DFT results

compound, symmetry, method, result, experiment
RbPbLaBr6, P-31c, r²SCAN+rVV10, "electron effective mass mn* (density of states) 33 m0; Nc at 300 K 4.8e+21 cm^-3; splitting between the lowest and second-lowest conduction bands 0.00 eV; mh 11 m0; m*_DOS,h 15 m0; effective DOS Nv (T = 300 K) 1.4e+21 cm^-3", -
Rb2Zn3O4, C2/c, DFT-r2SCAN, shear modulus of elasticity 31.0 GPa; E 80.1 GPa; Poisson's ratio 0.29; density 5.15 g/cm^3; hydrostatic bulk modulus 63.4 GPa; universal anisotropic index 0.30, -
C10H4I2O3, P-1, r²SCAN + spin-orbit coupling, r2SCAN gap with SOC 2.20 eV, -
MnPd3Al4, P4/mmm, DFT-r2SCAN, 11 component of the elastic stiffness tensor in Voigt notation 187 GPa; 12 component of the elastic stiffness tensor in Voigt notation 114 GPa; 13 component of the elastic stiffness tensor in Voigt notation 127 GPa; 33 component of the elastic stiffness tensor in Voigt notation 174 GPa; 44 component of the elastic stiffness tensor in Voigt notation 97.9 GPa; 66 component of the elastic stiffness tensor in Voigt notation 93.4 GPa, -
NaAgAs2O6, C2/c, DFT-r2SCAN, heat of formation -1.29 eV atom⁻¹, -
AgCu3F6, C2/m, DFT-r2SCAN, V/N 12.5 Å^3/atom, -
V12Cr, R-3m, DFT-r2SCAN, volume scaling exponent of the magnetic moment 6.01; hydrostatic bulk modulus 157 GPa, -
Sc2Ru5SiB2, P4/mbm, DFT-r2SCAN, number of 3d electrons per scandium atom in filled states 1.8; DOS-weighted average of E − EF over occupied Sc 3d states -2.23 eV; number of 4d electrons per ruthenium atom in filled states 7.4; DOS-weighted average of E − EF over occupied Ru 4d states -2.48 eV; number of 3p electrons per silicon atom in filled states 2.7; DOS-weighted average of E − EF over occupied Si 3p states -3.91 eV, -
Tl2O, R-3m, r²SCAN+rVV10, shear modulus of elasticity 13.8 GPa; E 35.7 GPa; Poisson's ratio 0.30; density 10.4 g/cm^3; hydrostatic bulk modulus 27.3 GPa; universal anisotropic index 0.63, density = 10.36 g/cm³ (rhombohedral)
Ag6Zn3Al2, R-3m, DFT-r2SCAN, bulk resistivity times mean free path along the axis where the product is largest 12.5 ×10⁻¹⁶ Ω m², -
FrWCl6, C2/c, r²SCAN+U+rVV10, heat of formation -1.36 eV atom⁻¹, -
ErNi4P2, P42/mnm, DFT-r2SCAN, number of 5d electrons per erbium atom in filled states 2.5; number of 3d electrons per nickel atom in filled states 8.8; DOS-weighted average of E − EF over occupied Ni 3d states -2.21 eV; number of 3p electrons per phosphorus atom in filled states 3.8; DOS-weighted average of E − EF over occupied P 3p states -5.11 eV, -
CrTi2Te6, P-3m1, r²SCAN + spin-orbit coupling, magnetocrystalline anisotropy K -0.88 MJ/m³; magnetocrystalline energy -1.3 meV per magnetic atom; spin contribution to the magnetization 0.12 T, -
Tb3Ni6Al2, Im-3m, DFT-r2SCAN, heat of formation -0.54 eV atom⁻¹, -
HgCd2, I4/mmm, DFT-r2SCAN, unscreened intraband plasma energy 8.01 eV; minimum Drude plasma frequency over polarization directions 7.95 eV; energy of the lowest plasmon mode 7.38 eV; Q_LSP (−ε′/ε″) at 633 nm 1.1; αs (opaque sample) 19 %; visible light transmittance of a 10 nm film 15 %, -
C20H18Fe3N4O18, P-1, r²SCAN+rVV10, shear modulus of elasticity 19.9 GPa; E 52.1 GPa; Poisson's ratio 0.31; density 2.29 g/cm^3; hydrostatic bulk modulus 42.2 GPa; universal anisotropic index 3.6, -
K4LiReO6, C2/m, DFT-r2SCAN, zz component of the Li electric-field-gradient tensor in its principal axis system 0.35 ×10²¹ V/m²; asymmetry parameter of the electric field gradient at Li 0.27; modulus of the lithium nuclear quadrupole coupling e²Qq/h 0.343 MHz; highest pure quadrupole resonance frequency of lithium 0.174 MHz; zz component of the Re electric-field-gradient tensor in its principal axis system -19.3 ×10²¹ V/m²; asymmetry parameter of the electric field gradient at Re 0.59, -
K2TiO2Se, C2/c, DFT-r2SCAN, electron band mass 1.90 m0, -
TlIBr2, R-3m, r²SCAN+rVV10, heat of formation -0.43 eV atom⁻¹, -
Pb3SnTe4, Pmn21, DFT-HSE06, calculated minimum direct energy gap 1.19 eV; calculated band-gap energy (incl. SOC) 0.71 eV; calculated lowest direct energy gap with spin–orbit effects 0.78 eV, -
Ba2Pt3ZnGa4, P-4m2, DFT-r2SCAN, number of 5p electrons per barium atom in filled states 5.9; DOS-weighted average of E − EF over occupied Ba 5p states -13.29 eV; number of 5d electrons per platinum atom in filled states 9.1; DOS-weighted average of E − EF over occupied Pt 5d states -3.28 eV; number of 3d electrons per zinc atom in filled states 10; DOS-weighted average of E − EF over occupied Zn 3d states -7.51 eV, -
Rb3Cu8S6, C2/m, DFT-r2SCAN, average Bader charge of Rb 0.80 e; average Bader charge of Cu 0.43 e; average Bader charge of S -0.97 e, -
La2CeNiPt2Sn3, Amm2, DFT-r2SCAN, zz component of the La electric-field-gradient tensor in its principal axis system -4.46 ×10²¹ V/m²; asymmetry parameter of the electric field gradient at La 0.65; modulus of the lanthanum nuclear quadrupole coupling e²Qq/h 22.2 MHz; highest pure quadrupole resonance frequency of lanthanum 4.55 MHz; zz component of the Ni electric-field-gradient tensor in its principal axis system 2.64 ×10²¹ V/m²; asymmetry parameter of the electric field gradient at Ni 0.06, -
SrGaTeO5, C2/c, DFT-r2SCAN, "Drude plasma energy ħΩ_p 1.40 eV; Fermi-surface rms average of vF 3.64 ×10⁵ m/s; ρλ 99.1 ×10⁻¹⁶ Ω m²; lowest plasma frequency ωp 0.68 eV; ωp,max 2.16 eV; resistivity–mean free path product along the best axis 46.3 ×10⁻¹⁶ Ω m²", -